DFT results

PBEsol on rescaled r2SCAN geometries predicts that nitrogen trapped by the aluminum vacancy in cubic platinum dialuminide (Fm$\bar{3}$m) (4-fold Al-coordinated N, one Pt transferred from the Pt to the Al sublattice, relative to the defect-free host, N supplied by NH$_{3}$ with H$_{2}$ as by-product, Al at its elemental chemical potential) (remark: not checked against measurements) has a solution energy (without zero-point energy) of 3.69 eV and a solution energy (with zero-point energy from r2SCAN) of 3.26 eV.